Calculated properties

r2SCAN ΔSCF on r2SCAN+rVV10 geometries run on AlN(0001) with 0.75 ML NH2 and 0.25 ML NH3 together capping every top Al atom, surface Al atom (bonded to 3 N, and to F of the adsorbate; 2.0 Å below the adsorbate-free surface's top heavy atom) beside reacted F2 (split into HF (with H from the slab, with no bond to the surface) and F (on Al)), coverage 1.00 per nm² (remark: its lab check passed, but had no case like this; the slab has an unscreened polarization field; other products may be lower) finished: Al 2p3/2 XPS shift due to final-state effects, measured from the substrate's own peak = 0.28 eV